- MoSTe, sheet, two layers, parallel, Te over Mo: PBE+D3(BJ) (remark: doubtful) electron work function 5.88 eV
- TiSSe, two-dimensional crystal, two layers, parallel, S over Ti: rev-vdW-DF2 (remark: doubtful) electron work function 5.63 eV
- B₂CTe, two-dimensional crystal, two layers, turned 180°, B over Te: rev-vdW-DF2 (remark: doubtful) electron work function 3.18 eV
- CuAl₂S₄, two-dimensional crystal, two layers, parallel, S over S: PBE+D3 (remark: doubtful) electron work function 6.58 eV
- TiTe₂ (titanium ditelluride), two-dimensional crystal, two layers, parallel, Te over a deeper Te: LDA electron work function 5.08 eV
- C, sheet, two layers, parallel, C over a hollow: r2SCAN+rVV10 electron work function 4.33 eV
- InSbTe3, sheet, two layers, parallel, Te over Sb: PBE+D3 (remark: doubtful) electron work function 4.41 eV
- NbSe₂ (niobium diselenide), two-dimensional crystal, two layers, turned 180°, Se over a hollow: r2SCAN electron work function 5.72 eV
- ZnIn₂S₄ (indium zinc sulfide), two-dimensional crystal: PBE+D3(BJ) (remark: doubtful) electron work function 6.47 eV
- ZrTe₂ (zirconium ditelluride), two-dimensional crystal, two layers, turned 180°, Te over a deeper Te: PBE+D3(BJ) (remark: doubtful) electron work function 4.86 eV
- Al₂GeI₂, two-dimensional crystal: PBE+D3(BJ) electron work function 4.49 eV
- SbGaSe₂Te, two-dimensional crystal, two layers, turned 180°, Se over Se: PBE+D3(BJ) (remark: doubtful) electron work function 4.22 eV
- GeSc2Se2Te2, sheet, two layers, turned 180°, Se over Se: optB88-vdW (remark: doubtful) electron work function 5.51 eV
- InPN₂, two-dimensional crystal, two layers, turned 180°, N over N: LDA (remark: doubtful) electron work function 4.40 eV
- CoTe₂ (cobalt ditelluride), two-dimensional crystal, two layers, parallel, Te over Te: rev-vdW-DF2 electron work function 5.06 eV
- Zn₂AsBr, two-dimensional crystal: LDA (remark: doubtful) electron work function 4.38 eV